compound & system & method & result \\
\hline
product-complex minimum on the gas-phase potential energy surface for the protolysis RuF₅ + H₂O₂ → Ru(OOH)F₄ + HF & on the quartet potential energy surface & ωB97X-D3(BJ) & Ru-F distance (bond that the reaction breaks) 2.19 Å; Ru-F Mayer bond order (bond that the reaction breaks) 0.32; H-O distance (bond that the reaction breaks) 3.95 Å; H-O Mayer bond order (bond that the reaction breaks) 0.00; Ru-O distance (bond that the reaction forms) 2.05 Å; Ru-O Mayer bond order (bond that the reaction forms) 0.63 \\
the reactant complex of the gas-phase protolysis RuF5 + HCl → RuClF4 + HF & quartet & ωB97X-D3(BJ) & Ru-F distance (bond that the reaction breaks) 1.85 Å; Ru-F Mayer bond order (bond that the reaction breaks) 0.83; H-Cl distance (bond that the reaction breaks) 1.29 Å; H-Cl Mayer bond order (bond that the reaction breaks) 0.93; Ru-Cl distance (bond that the reaction forms) 2.53 Å; Ru-Cl Mayer bond order (bond that the reaction forms) 0.49 \\
gas-phase protonolysis TS for Ru(NH$_{2}$)$_{2}$F$_{3}$ + NH$_{3}$ → Ru(NH$_{2}$)$_{3}$F$_{2}$ + HF & doublet path & ωB97X-D3(BJ) & Ru-F distance (breaking bond) 2.35 Å; Ru-F Mayer bond order (breaking bond) 0.30; H-N distance (breaking bond) 1.32 Å; H-N Mayer bond order (breaking bond) 0.41; Ru-N distance (forming bond) 1.99 Å; Ru-N Mayer bond order (forming bond) 0.81 \\
association complex formed by RuF₅ and GeH₄ in the gas phase before they exchange ligands to yield RuHF₄ and GeH₃F & on the quartet potential energy surface & ωB97X-D3(BJ) & Ru-F distance (bond that the reaction breaks) 1.85 Å; Ru-F Mayer bond order (bond that the reaction breaks) 0.80; Ge-H distance (bond that the reaction breaks) 1.62 Å; Ge-H Mayer bond order (bond that the reaction breaks) 0.55; Ru-H distance (bond that the reaction forms) 1.82 Å; Ru-H Mayer bond order (bond that the reaction forms) 0.38 \\